Computed values

Calculations on FeCr2S2Se2 (space group C2/m) (-0.8% biaxial strain in the (001) plane) with DFT-PBE yield a maximum first-shell Se–neighbour separation r_max of 2.545 Å and an out-of-plane strain ε⊥ for the (001) orientation of 0.523 %.

Calculations on Au2O2Se (space group I4/mmm) (on the lattice of Bi2O2Se) with DFT-r2SCAN (remark: doubtful) yield a mean density of states in a window of roughly ±0.2 eV centred on EF of 0.541 states/eV per atom.